Task: estimate the PBEsol result for the Ta_Ge defect in cubic Fe3Ge in Pm-3m (1 out of 8).
Answer: DOS near EF (about ±0.4 eV) 0.917 states/eV per atom, near-EF spin polarization -46.49 %, net spin magnetization integrated over the cell 48.04 μ_B and maximum site-projected spin moment 2.155 μ_B

Q: What does rVV10 give for TiPt4Se8Te2 in P3m1?
A: The DOS near EF (about ±0.4 eV) is 0.411 states/eV per atom, the near-EF spin polarization is 8.70 % and the maximum site-projected spin moment is 0.172 μ_B.

Q: What does r²SCAN give for the V_Be^{0} defect (10-fold site) in tetragonal NbBe12 in I4/mmm (52-atom simulation cell)?
A: The DOS near EF (about ±0.4 eV) is 0.198 states/eV per atom.

Task: estimate the LDA result for the Li_Pd defect in L12 Pd3Ti (1 out of 24).
Answer: DOS near EF (about ±0.4 eV) 1.047 states/eV per atom

Task: estimate the HISS result for the V_Sn^{0} defect (site 4 of 4) in monoclinic ordered Sn0.4Ge0.6 in Cm (30-atom simulation cell).
Answer: DOS near EF (about ±0.4 eV) 0.173 states/eV per atom

Task: estimate the PBEsol result for the Li_Cu defect in monoclinic In2Cu2Sb in C2/m (1 out of 12).
Answer: DOS near EF (about ±0.4 eV) 0.355 states/eV per atom

Task: estimate the OFR2 result for orthorhombic Cr4Lu3LaC2Si4 in Amm2.
Answer: DOS near EF (about ±0.4 eV) 0.756 states/eV per atom

Q: What does rVV10 give for triclinic Pt3Ti2S5Se5 in P1 (remark: doubtful: the average over energy may be far from the value at the Fermi level itself, and can even change the other way)?
A: The DOS near EF (about ±0.4 eV) is 0.304 states/eV per atom.

Task: estimate the r²SCAN result for MgPt4Ni2Pd2 in Imm2.
Answer: DOS near EF (about ±0.4 eV) 0.751 states/eV per atom, near-EF spin polarization -29.73 % and maximum site-projected spin moment 1.025 μ_B

Task: estimate the OFR2 result for tetragonal MoCr5Ge2 in P-4m2.
Answer: DOS near EF (about ±0.4 eV) 0.751 states/eV per atom

Task: estimate the PBEsol result for the H_i^{0} defect in tetragonal Bi2Pd4Sr in I4/mcm (28-atom simulation cell).
Answer: DOS near EF (about ±0.4 eV) 0.473 states/eV per atom

Q: What does r²SCAN+rVV10 give for the Al_Co^{0} defect (13-fold site) in monoclinic Al3Cu2Co2 in Cm (35-atom simulation cell)?
A: The DOS near EF (about ±0.4 eV) is 0.389 states/eV per atom, the near-EF spin polarization is -33.34 %, the net spin magnetization integrated over the cell is 10.35 μ_B and the maximum site-projected spin moment is 1.464 μ_B.

Task: estimate the r²SCAN result for P substituting for Se in NiCo2Se4 in I41/amd (1 in 16).
Answer: DOS near EF (about ±0.4 eV) 0.553 states/eV per atom

Q: What does PBEsol give for the Pd_i^{0} defect in tetragonal Ga4Au3PdY2 in P-4m2 (30-atom simulation cell)?
A: The DOS near EF (about ±0.4 eV) is 0.457 states/eV per atom.

Q: What does r²SCAN give for Pb substituting for Al (site 6 of 6) in Ga2Al6N7P in P3m1 (1 in 18)?
A: The DOS near EF (about ±0.4 eV) is 0.058 states/eV per atom.

Task: estimate the HSE06 result for the P_C defect in tetragonal yttrium dicarbide (1 out of 16).
Answer: DOS near EF (about ±0.4 eV) 0.209 states/eV per atom

Q: What does HSE06 give for the Zn_Cu defect in cubic Cu4PtTa in F-43m (1 out of 16)?
A: The DOS near EF (about ±0.4 eV) is 0.321 states/eV per atom.

Task: estimate the vdW-DF3-opt1 result for PbGe3 in P-4m2.
Answer: DOS near EF (about ±0.4 eV) 0.142 states/eV per atom

Task: estimate the HLE17 result for the Na_Tl^{0} defect (next to 4 K, 2 Na and 6 Tl) in rhombohedral Tl13Na3K8 in R-3m (24-atom simulation cell).
Answer: DOS near EF (about ±0.4 eV) 0.425 states/eV per atom

Task: estimate the HSE12s result for the Mn_Ni defect in hexagonal Ni3Pt in P63/mmc (1 out of 18) (remark: doubtful: the cells may be in different spin or electronic states, so their differences needn't come from the stated change).
Answer: DOS near EF (about ±0.4 eV) 0.292 states/eV per atom, near-EF spin polarization -45.06 %, net spin magnetization integrated over the cell 24.81 μ_B and maximum site-projected spin moment 4.151 μ_B

Q: What does PBEsol give for triclinic GaZn7Ag3Sr3 in P-1 (pair in the middle configuration)?
A: The DOS near EF (about ±0.4 eV) is 0.443 states/eV per atom and the defect pairing energy (negative when pairing is favourable) is 0.020 eV.

Q: What does HSE06 give for cubic ZnSc3O in Pm-3m?
A: The DOS near EF (about ±0.4 eV) is 0.353 states/eV per atom.

Task: estimate the r²SCAN+rVV10 result for La2Pt4CuSi3 in C222.
Answer: DOS near EF (about ±0.4 eV) 0.480 states/eV per atom

Task: estimate the LDA result for the V_Te^{0} defect (site 1 of 4) in trigonal ordered SnS0.75Se0.25Te in P3m1 (36-atom simulation cell) (remark: doubtful: the cells may differ in a second way, such as a distortion that only some of them made, so their differences needn't come from the stated change).
Answer: DOS near EF (about ±0.4 eV) 0.302 states/eV per atom